First-principles data

HSE06 on r2SCAN geometries predicts that an O atom (bonded to 4 In at 2.13 to 2.35 Å) in amorphous InGaZnO_x (In/Ga/Zn molar ratio 4/1/1) (defect-free, melt-quenched sample 5) (remark: such values missed their lab check; a learned potential made the glass; the sign means little, as η is near 1) has a quadrupole coupling C_Q of ¹⁷O of -2.81 MHz.

r2SCAN predicts that an O atom (bonded to 2 Ga and 1 Zn; 2.35 Å from the defect) at an O vacancy holding two H (charge +2; as one H on metal and a hydroxyl; the missing O was bonded to 2 Ga and 1 Zn; nearest metals Zn at 1.7 Å, Ga at 1.8 Å, Ga at 3.1 Å, Ga at 3.3 Å and Ga at 3.3 Å) in a-Ga-Zn-O (cation ratio Ga:Zn = 2:1) (remark: such values missed their lab check; a learned potential made the glass; includes a lasting rearrangement of the glass) has a quadrupole coupling C_Q of ¹⁷O of -3.97 MHz and a field-gradient asymmetry η of 0.56.

r2SCAN gives an O atom (bonded to 3 In and 1 Ga; 2.91 Å from the defect) at an O vacancy (charge 0; the missing O was bonded to 3 In and 1 Ga; nearest metals Ga at 1.6 Å, In at 2.0 Å, In at 2.6 Å, In at 2.6 Å and In at 3.6 Å) in amorphous InGaZnO_x (In/Ga/Zn molar ratio 3/2/1) (remark: such values missed their lab check; a learned potential made the glass) a quadrupole coupling C_Q of ¹⁷O of 1.53 MHz and a field-gradient asymmetry η of 0.52.

r2SCAN gives an O atom (bonded to 2 In and 2 Zn; 3.37 Å from the defect) at an O vacancy (charge +2; the missing O was bonded to 2 In and 1 Zn; nearest metals Zn at 2.1 Å, In at 2.4 Å, In at 2.8 Å, Zn at 3.1 Å and Zn at 3.1 Å) in amorphous InGaZnO_x (In/Ga/Zn molar ratio 2/1/3) (remark: such values missed their lab check; a learned potential made the glass; includes a lasting rearrangement of the glass) a quadrupole coupling C_Q of ¹⁷O of -2.85 MHz and a field-gradient asymmetry η of 0.75.

r2SCAN predicts that an O atom (bonded to 1 In, 1 Ga and 1 Zn at 1.81 to 2.11 Å) in amorphous In-Ga-Zn oxide (In:Ga:Zn = 2:1:2) (defect-free, quenched sample 6) (remark: such values missed their lab check; a learned potential made the glass) has a quadrupole coupling C_Q of ¹⁷O of 4.71 MHz and a field-gradient asymmetry η of 0.76.

r2SCAN predicts that an O atom (bonded to 3 Ga; 3.25 Å from the defect) at an O vacancy holding one H (charge -1; as H on metal; the missing O was bonded to 2 Ga and 1 Zn; nearest metals Ga at 1.9 Å, Zn at 2.1 Å, Ga at 2.6 Å, Zn at 3.0 Å and Zn at 3.1 Å) in a-Ga-Zn-O (cation ratio Ga:Zn = 1:1) (remark: such values missed their lab check; a learned potential made the glass; metals trap two of the electrons) has a quadrupole coupling C_Q of ¹⁷O of 4.96 MHz and a field-gradient asymmetry η of 0.33.

r2SCAN gives an O atom (bonded to 1 In, 1 Ga and 1 Zn; to 1 In, 1 Ga and 2 Zn without the defect; 2.70 Å from the defect) at interstitial H (charge +1; as a hydroxyl; nearest metals Ga at 2.3 Å, Zn at 2.4 Å, Zn at 2.4 Å, Ga at 2.7 Å and Zn at 2.7 Å) in amorphous InGaZnO_x (In/Ga/Zn molar ratio 1/3/2) (remark: such values missed their lab check; a learned potential made the glass) a quadrupole coupling C_Q of ¹⁷O of 4.85 MHz and a field-gradient asymmetry η of 0.59.

r2SCAN predicts that an O atom (bonded to 2 In and 2 Zn at 1.99 to 2.19 Å) in amorphous InGaZnO_x (In/Ga/Zn molar ratio 1/1/4) (defect-free, melt-quenched sample 5) (remark: such values missed their lab check; a learned potential made the glass) has a quadrupole coupling C_Q of ¹⁷O of 3.30 MHz and a field-gradient asymmetry η of 0.33.

HSE06 on r2SCAN geometries predicts that an O atom (bonded to 3 In and 1 Zn; 3.45 Å from the defect) at an O vacancy (charge 0; the missing O was bonded to 3 In and 1 Zn; nearest metals Zn at 1.5 Å, In at 2.1 Å, In at 2.1 Å, In at 2.6 Å and In at 3.5 Å) in amorphous InGaZnO_x (In/Ga/Zn molar ratio 2/1/1) (remark: such values missed their lab check; a learned potential made the glass; it may ionize in a larger cell) has a quadrupole coupling C_Q of ¹⁷O of 2.66 MHz.

r2SCAN gives an O atom (bonded to 1 In and 2 Ga; 2.63 Å from the defect) at an O vacancy holding one H (charge +1; as H on metal; the missing O was bonded to 3 Ga; nearest metals Ga at 1.7 Å, Ga at 1.9 Å, Ga at 2.2 Å, In at 3.2 Å and Ga at 3.7 Å) in amorphous In-Ga oxide (In:Ga = 1:2) (remark: such values missed their lab check; a learned potential made the glass; includes a lasting rearrangement of the glass) a quadrupole coupling C_Q of ¹⁷O of 5.44 MHz and a field-gradient asymmetry η of 0.81.

r2SCAN predicts that an O atom (bonded to 1 In and 2 Ga; 3.07 Å from the defect) at an O vacancy (charge +2; the missing O was bonded to 3 In and 1 Ga; nearest metals In at 2.0 Å, In at 2.1 Å, Ga at 2.3 Å, In at 2.5 Å and Ga at 3.3 Å) in a-In-Ga-O (cation ratio In:Ga = 1:1) (remark: such values missed their lab check; a learned potential made the glass; the sign means little, as η is near 1) has a quadrupole coupling C_Q of ¹⁷O of 3.77 MHz and a field-gradient asymmetry η of 0.92.

r2SCAN gives an O atom (bonded to 1 Ga and 3 Zn; 3.04 Å from the defect) at an O vacancy with one H 2.1 Å away (charge -1; as H on metal; the missing O was bonded to 1 Ga and 2 Zn; the metals nearest to the vacant site are Ga at 1.4 Å, Zn at 1.7 Å, Zn at 1.7 Å, Zn at 2.9 Å and Ga at 3.2 Å) in amorphous Ga-Zn oxide (Ga:Zn = 1:5) (remark: such values missed their lab check; a learned potential made the glass; metals trap two of the electrons, and in HSE06 such forms are almost never as stable as charge +1; the sign means little, as η is near 1) a quadrupole coupling C_Q of ¹⁷O of -1.32 MHz and a field-gradient asymmetry η of 0.95.

r2SCAN gives an O atom (bonded to 2 In and 2 Zn; 3.25 Å from the defect) at interstitial H (charge -1; as a hydroxyl; nearest metals Zn at 2.4 Å, Zn at 2.5 Å, Zn at 2.8 Å, Zn at 2.8 Å and Zn at 2.8 Å) in amorphous In-Zn oxide (In:Zn = 1:1) (remark: such values missed their lab check; a learned potential made the glass; it may ionize in a larger cell; metals trap two of the electrons, and in HSE06 such forms are almost never as stable as charge +1) a quadrupole coupling C_Q of ¹⁷O of 2.48 MHz and a field-gradient asymmetry η of 0.89.

LAK on r2SCAN geometries predicts that an O atom (bonded to 3 Ga; 3.12 Å from the defect) at an O vacancy (charge 0; the missing O was bonded to 3 Ga; nearest metals Ga at 1.5 Å, Ga at 1.6 Å, Ga at 2.3 Å, In at 3.5 Å and Ga at 3.7 Å) in a-In-Ga-O (cation ratio In:Ga = 1:5) (remark: such values missed their lab check; a learned potential made the glass) has a quadrupole coupling C_Q of ¹⁷O of 5.68 MHz.

HSE06 on r2SCAN geometries predicts that an O atom (bonded to 3 Ga; 2.61 Å from the defect) at interstitial H (charge -1; as H on metal; nearest metals Ga at 1.6 Å, Ga at 1.7 Å, Ga at 2.8 Å, Ga at 3.0 Å and Ga at 3.1 Å) in amorphous Ga-Zn oxide (Ga:Zn = 5:1) (remark: such values missed their lab check; a learned potential made the glass; usually not the lowest form at this charge) has a quadrupole coupling C_Q of ¹⁷O of 5.83 MHz.

HSE06 on r2SCAN geometries gives an O atom (bonded to 2 In and 1 Ga at 1.82 to 2.11 Å) in a-In-Ga-O (cation ratio In:Ga = 3:1) (defect-free, melt-quenched sample 7) (remark: such values missed their lab check; a learned potential made the glass) a quadrupole coupling C_Q of ¹⁷O of 5.70 MHz.

HSE06 on r2SCAN geometries predicts that an O atom (bonded to 4 Zn; 3.49 Å from the defect) at interstitial H (charge +1; as a hydroxyl; nearest metals Zn at 2.3 Å, Zn at 2.4 Å, Zn at 2.5 Å, Zn at 2.8 Å and In at 3.3 Å) in a-In-Zn-O (cation ratio In:Zn = 1:3) (remark: such values missed their lab check; a learned potential made the glass; includes a lasting rearrangement of the glass) has a quadrupole coupling C_Q of ¹⁷O of 2.00 MHz.

HSE06 on r2SCAN geometries predicts that an O atom (bonded to 1 In and 3 Zn; 3.39 Å from the defect) at an O vacancy holding one H (charge -1; as H on metal; the missing O was bonded to 1 Ga and 3 Zn; nearest metals Zn at 1.5 Å, Ga at 1.7 Å, Zn at 2.0 Å, Zn at 2.3 Å and Ga at 3.4 Å) in amorphous InGaZnO_x (In/Ga/Zn molar ratio 1/3/6) (remark: such values missed their lab check; a learned potential made the glass; metals trap two of the electrons, and in HSE06 such forms are almost never as stable as charge +1) has a quadrupole coupling C_Q of ¹⁷O of 1.58 MHz.

LAK on r2SCAN geometries predicts that an O atom (bonded to 1 In, 1 Ga and 1 Zn; 3.90 Å from the defect) at an O vacancy (charge +2; the missing O was bonded to 1 In and 2 Zn; nearest metals Zn at 2.0 Å, Zn at 2.4 Å, In at 2.7 Å, Ga at 3.1 Å and Ga at 3.5 Å) in amorphous InGaZnO_x (In/Ga/Zn molar ratio 1/1/2) (remark: such values missed their lab check; a learned potential made the glass) has a quadrupole coupling C_Q of ¹⁷O of 5.46 MHz.

LAK on r2SCAN geometries gives an O atom (bonded to 3 Ga; 3.96 Å from the defect) at interstitial H (charge +1; as a hydroxyl; nearest metals Zn at 2.5 Å, Ga at 2.6 Å, In at 2.6 Å, Ga at 2.8 Å and Ga at 2.8 Å) in amorphous In-Ga-Zn oxide (In:Ga:Zn = 1:4:1) (remark: such values missed their lab check; a learned potential made the glass; includes a lasting rearrangement of the glass) a quadrupole coupling C_Q of ¹⁷O of 4.78 MHz.

HSE06 on r2SCAN geometries predicts that an O atom (bonded to 1 Ga and 3 Zn; 3.43 Å from the defect) at an O vacancy holding one H (charge +1; as H on metal; the missing O was bonded to 2 Ga and 1 Zn; nearest metals Ga at 2.1 Å, Zn at 2.3 Å, Ga at 2.4 Å, Ga at 3.0 Å and Zn at 3.2 Å) in a-Ga-Zn-O (cation ratio Ga:Zn = 1:2) (remark: such values missed their lab check; a learned potential made the glass; includes a lasting rearrangement of the glass) has a quadrupole coupling C_Q of ¹⁷O of 3.64 MHz.

r2SCAN gives an O atom (bonded to 4 In; 2.69 Å from the defect) at an O vacancy (charge +2; the missing O was bonded to 4 In; nearest metals In at 2.4 Å, In at 2.4 Å, In at 2.5 Å, In at 2.6 Å and Zn at 3.7 Å) in a-In-Zn-O (cation ratio In:Zn = 5:1) (remark: such values missed their lab check; a learned potential made the glass) a quadrupole coupling C_Q of ¹⁷O of -2.43 MHz and a field-gradient asymmetry η of 0.41.

LAK on r2SCAN geometries predicts that an O atom (bonded to 1 In and 3 Zn; 3.48 Å from the defect) at interstitial H (charge +1; as a hydroxyl; nearest metals Zn at 2.6 Å, In at 2.6 Å, Ga at 2.6 Å, In at 2.7 Å and Zn at 2.8 Å) in amorphous InGaZnO$_4$ (remark: such values missed their lab check; a learned potential made the glass; includes a lasting rearrangement of the glass) has a quadrupole coupling C_Q of ¹⁷O of -2.14 MHz.

HSE06 on r2SCAN geometries predicts that an O atom (bonded to 2 In and 1 Zn; 3.58 Å from the defect) at an O vacancy (charge +2; the missing O was bonded to 1 In, 1 Ga and 1 Zn; nearest metals Ga at 1.9 Å, Zn at 2.1 Å, In at 3.0 Å, In at 3.1 Å and In at 3.4 Å) in amorphous InGaZnO_x (In/Ga/Zn molar ratio 1/2/1) (remark: such values missed their lab check; a learned potential made the glass; the structure isn't a minimum in HSE06; includes a lasting rearrangement of the glass) has a quadrupole coupling C_Q of ¹⁷O of 5.93 MHz.

HSE06 on r2SCAN geometries gives an O atom (bonded to 1 In and 3 Ga; 3.63 Å from the defect) at interstitial H (charge +1; as a hydroxyl; nearest metals In at 2.3 Å, In at 2.6 Å, In at 2.7 Å, In at 2.7 Å and Ga at 3.0 Å) in a-In-Ga-O (cation ratio In:Ga = 2:1) (remark: such values missed their lab check; a learned potential made the glass) a quadrupole coupling C_Q of ¹⁷O of 2.62 MHz.

r2SCAN predicts that an O atom (bonded to 1 In and 3 Zn; 3.52 Å from the defect) at an O vacancy with one H 3.7 Å away (charge -1; as H on metal; the missing O was bonded to 1 In and 2 Zn; the metals nearest to the vacant site are Zn at 1.7 Å, In at 1.8 Å, Zn at 1.8 Å, Zn at 3.0 Å and In at 3.4 Å) in a-In-Zn-O (cation ratio In:Zn = 2:1) (remark: such values missed their lab check; a learned potential made the glass; it may ionize in a larger cell; metals trap two of the electrons, and in HSE06 such forms are almost never as stable as charge +1) has a quadrupole coupling C_Q of ¹⁷O of -2.83 MHz and a field-gradient asymmetry η of 0.56.

HSE06 on r2SCAN geometries gives an O atom (bonded to 2 In and 1 Zn; 3.83 Å from the defect) at an O vacancy holding one H (charge +1; as H on metal; the missing O was bonded to 3 In and 1 Zn; nearest metals In at 2.1 Å, In at 2.2 Å, Zn at 2.6 Å, In at 2.7 Å and Zn at 2.9 Å) in amorphous In-Ga-Zn oxide (In:Ga:Zn = 3:1:1) (remark: such values missed their lab check; a learned potential made the glass) a quadrupole coupling C_Q of ¹⁷O of 6.30 MHz.

HSE06 on r2SCAN geometries predicts that an O atom (bonded to 2 In and 2 Zn; 3.66 Å from the defect) at an O vacancy with one H 2.9 Å away (charge -1; as H on metal; the missing O was bonded to 1 In and 3 Zn; the metals nearest to the vacant site are Zn at 1.5 Å, Zn at 1.6 Å, Zn at 1.9 Å, In at 2.7 Å and In at 2.9 Å) in amorphous In-Zn oxide (In:Zn = 1:2) (remark: such values missed their lab check; a learned potential made the glass; metals trap two of the electrons, and in HSE06 such forms are almost never as stable as charge +1) has a quadrupole coupling C_Q of ¹⁷O of 2.70 MHz.

LAK on r2SCAN geometries predicts that an O atom (bonded to 3 In and 1 Zn; 2.82 Å from the defect) at an O vacancy (charge 0; the missing O was bonded to 3 In and 1 Ga; nearest metals Ga at 1.5 Å, In at 2.2 Å, In at 2.2 Å, In at 2.8 Å and In at 3.6 Å) in amorphous In-Ga-Zn oxide (In:Ga:Zn = 10:1:1) (remark: such values missed their lab check; a learned potential made the glass; the structure isn't a minimum in HSE06; includes a lasting rearrangement of the glass) has a quadrupole coupling C_Q of ¹⁷O of -1.07 MHz.

HSE06 on r2SCAN geometries predicts that an O atom (bonded to 2 In, 1 Ga and 1 Zn at 1.85 to 2.36 Å) in amorphous InGaZnO_x (In/Ga/Zn molar ratio 2/3/1) (defect-free, melt-quenched sample 3) (remark: such values missed their lab check; a learned potential made the glass) has a quadrupole coupling C_Q of ¹⁷O of 4.21 MHz.

r2SCAN predicts that an O atom (bonded to 3 In; to 4 In without the defect; 2.04 Å from the defect) at interstitial H (charge -1; as a hydroxyl; nearest metals In at 2.5 Å, In at 2.6 Å, In at 2.6 Å, In at 2.7 Å and In at 3.0 Å) in amorphous In$_2$O$_3$ (remark: such values missed their lab check; a learned potential made the glass; it may ionize in a larger cell; metals trap two of the electrons, and in HSE06 such forms are almost never as stable as charge +1; includes a lasting rearrangement of the glass; the sign means little, as η is near 1) has a quadrupole coupling C_Q of ¹⁷O of 4.16 MHz and a field-gradient asymmetry η of 0.97.

LAK on r2SCAN geometries gives an O atom (bonded to 1 In and 3 Zn; 3.94 Å from the defect) at interstitial H (charge -1; as H on metal; nearest metals Zn at 1.6 Å, In at 2.0 Å, Zn at 2.4 Å, Zn at 2.6 Å and Zn at 3.2 Å) in amorphous InGaZnO_x (In/Ga/Zn molar ratio 5/1/6) (remark: such values missed their lab check; a learned potential made the glass; usually not the lowest form at this charge; includes a lasting rearrangement of the glass) a quadrupole coupling C_Q of ¹⁷O of 2.37 MHz.